Calculated properties

non-crystalline HfO2 carrying 6.7 OH per nm² of surface, surface Hf atom (bonded to 7 O, and to F of the adsorbate; 4.4 Å below the adsorbate-free surface's top heavy atom; one of 2 alike) beside reacted ClF3 (split into ClF (with no bond to the surface) and 2 × F (on Hf)), coverage 0.84 × 10¹⁴ cm⁻²
functional: PBEsol ΔSCF on r²SCAN+rVV10 geometries
remark: its lab check passed, but had no case like this; one small patch, and a learned potential made the glass; other products may be lower; less sure for a transition metal in a compound
core-level Hf 4f7/2 binding-energy shift (relative to the substrate's own line): 0.06 eV